Simulation summary

## tetragonal Ba2ScPaO6 (I4/m, No. 87)
r²SCAN, of the electrons alone, at long wavelengths results
refractive index n: 2.078
linear birefringence: 0.018

## tetragonal YIr2BeSi (I4mm, No. 107)
PBEsol results
electron-phonon-coupling-weighted log-average phonon energy: 18.8 meV
electron–phonon coupling constant times mean square phonon energy: 273 meV²

## hexagonal NaLiS (P63/mmc, No. 194)
a symmetry test for piezoelectricity results
maximum piezoelectric energy-harvesting FOM (e31,f)²/(ε_0ε_r): 0.0 GPa
hydrostatic piezoelectric coefficient d_h: 0.0 pC/N
maximum shear piezoelectric coefficient: 0.0 pC/N
maximum thickness-shear mode (TSM) coupling k²: 0.0 %

## monoclinic Ba3H2Cl4 (P21/m, No. 11)
r²SCAN+rVV10 results
E_form: -2.18 eV atom⁻¹

## PbSnS2 (Pmc21)
r2SCAN results
optical permittivity ε_opt: 11.91

## rhombohedral RbBrO3 (rubidium bromate) (R3m, No. 160), wavelength: 1064
at 1064 nm, r²SCAN carried to HSE06's gap by Miller's rule results
d_eff (1064 nm, best phase-matching direction): 1.08 pm/V
nonlinear optical figure of merit d²/n³ for phase matching at 1064 nm: 0.263 pm²/V²
powder d_eff (λ = 1064 nm): 1.62 pm/V
largest nonlinear optical coefficient d at 1064 nm with all waves polarised in the same direction: 2.09 pm/V

## tetragonal MgRuSn (P4/nmm, No. 129)
a learned potential, quasi-harmonic to first order, on a structure that the potential relaxed and DFT didn't results
thermal expansion coefficient along the c axis at 300 K from a machine-learned potential: 14.4 ×10⁻⁶ K⁻¹

## rhombohedral Ca2SBr2 (R-3m, No. 166)
r²SCAN+rVV10 results
effective mass of electrons: 0.87 m_0